{"compound": "NiMoF6", "space_group": "R-3", "system": "neutral Cu interstitial, 32-atom cell", "method": "DFT-PBEsol", "net spin magnetic moment per cell [μB]": 1}
{"compound": "Na2MnSiSe4", "space_group": "P-4, #81", "system": "neutral Mn on the Na site (site 1 of 3), 32-atom cell", "method": "DFT-PBEsol", "remark": "doubtful: the moment doesn't fit the electron count, so bands are partly filled on this k-mesh", "net spin magnetic moment per cell [μB]": 4.378, "largest single-site spin moment (m_max) [μB]": 4.105}